Simulation summary

According to optB88-vdW, Ga3In2As4Sb [Imm2] (remark: doubtful: it includes the strain energy of another functional's geometry) has a formation energy per atom of -0.21 eV/atom. At the HSE06 hybrid DFT level, Ge₂LaNi₂Zr [P3̄m1, no. 164] shows a formation energy per atom of -0.86 eV/atom. According to DFT (PBEsol), ZrTi3N4 [I4/mmm] has a formation energy per atom of -1.87 eV/atom. According to DFT (PBEsol), Al₅As₂P₂Sb [Imm2, no. 44] has a formation energy per atom of -0.40 eV/atom. At the vdW-DF-cx level, Lu₂N [R3̄m, no. 166] (remark: doubtful: it includes the strain energy of another functional's geometry) shows a formation energy per atom of -1.35 eV/atom. At the SCAN+rVV10 level, GaIn₃PSb₃ [Amm2, no. 38] shows a formation energy per atom of -0.10 eV/atom. At the MACE-MPA-0 (machine-learned potential) level, Ba₂ClGaO₃ [P4/nmm, no. 129] shows a formation energy per atom of -2.50 eV/atom. According to MACE-MPA-0 (machine-learned potential), AlCa₂Pd₃ [R3̄m, no. 166] has a formation energy per atom of -0.82 eV/atom. According to rVV10, GeSSe₃Sn [Pm, no. 6] has a formation energy per atom of -0.22 eV/atom. According to HSE06 hybrid DFT, Ni₂Ta [P6/mmm, no. 191] (remark: doubtful: it includes the strain energy of another functional's geometry) has a formation energy per atom of -0.07 eV/atom. At the DFT (PBEsol) level, Au₂Hf [I4/mmm, no. 139] shows a formation energy per atom of -0.61 eV/atom. At the r2SCAN meta-GGA level, CuRuSnZn [F4̄3m, no. 216] shows a formation energy per atom of 0.05 eV/atom.